Computed values

With r2SCAN, we obtain for a Ga atom (bonded to 4 O; to 5 O without the defect; 2.16 Å from the defect) at an O vacancy holding one H (charge +1; as H on metal; the missing O was bonded to 4 Ga; nearest metals Ga at 1.8 Å, Ga at 2.0 Å, Ga at 2.2 Å, Ga at 2.2 Å and Ga at 3.3 Å) in amorphous In-Ga mixed oxide with a molar In-to-Ga ratio of 1:2 (remark: such values missed their lab check; a learned potential made the glass) a C_Q(⁷¹Ga) of 18.2 MHz and a η_Q of 0.32.
With HSE06 on r²SCAN geometries, we obtain for a Ga atom (bonded to 4 O at 1.81 to 1.86 Å) in a-InGaZnO4 (cooling rate 3 K/ps) (defect-free, quenched sample 4) (remark: such values missed their lab check; a learned potential made the glass) a C_Q(⁷¹Ga) of -15.2 MHz.
Calculations on a Ga atom (neighbours O at 1.85, 1.95, 2.05 and 2.07 Å; H at 1.55 Å; nearest metal Ga at 3.06 Å; 1.55 Å from the defect) at interstitial H (charge -1; as H on metal; nearest metals Ga at 1.5 Å, Zn at 2.6 Å, Ga at 3.0 Å, Ga at 3.0 Å and Ga at 3.1 Å) in amorphous 1:3:2 indium-gallium-zinc oxide with r2SCAN (remark: such values missed their lab check; a learned potential made the glass; usually not the lowest form at this charge) yield a C_Q(⁷¹Ga) of -40.0 MHz and a η_Q of 0.28.
Calculations on a Ga atom (bonded to 5 O; 3.88 Å from the defect) at interstitial H (charge +1; as a hydroxyl; nearest metals Ga at 2.4 Å, Ga at 2.5 Å, Ga at 2.6 Å, Ga at 2.7 Å and Ga at 3.2 Å) in amorphous Ga2O3 with r2SCAN (remark: such values missed their lab check; a learned potential made the glass) yield a C_Q(⁷¹Ga) of -24.0 MHz and a η_Q of 0.38.
With HSE06 on r²SCAN geometries, we obtain for a Ga atom (bonded to 5 O; 3.79 Å from the defect) at an O vacancy (charge 0; the missing O was bonded to 2 Ga and 2 Zn; nearest metals Ga at 1.5 Å, Ga at 1.7 Å, Zn at 2.5 Å, Zn at 2.6 Å and Ga at 3.3 Å) in amorphous Ga-Zn mixed oxide with a molar Ga-to-Zn ratio of 5:1 (remark: such values missed their lab check; a learned potential made the glass) a C_Q(⁷¹Ga) of 10.7 MHz.
With r²SCAN with semicore states, we obtain for a Ga atom (bonded to 5 O at 1.84 to 2.18 Å) in amorphous In-Ga mixed oxide with a molar In-to-Ga ratio of 1:1 (defect-free, quenched sample 1) (remark: such values missed their lab check; a learned potential made the glass) a C_Q(⁷¹Ga) of -16.5 MHz.
With LAK on r²SCAN geometries, we obtain for a Ga atom (bonded to 4 O; 3.28 Å from the defect) at interstitial H (charge -1; as H on metal; nearest metals Ga at 1.8 Å, Zn at 1.9 Å, In at 2.0 Å, Ga at 3.3 Å and Zn at 3.7 Å) in amorphous In-Ga-Zn oxide (In:Ga:Zn = 2:2:1) (remark: such values missed their lab check; a learned potential made the glass; usually not the lowest form at this charge) a C_Q(⁷¹Ga) of -11.6 MHz.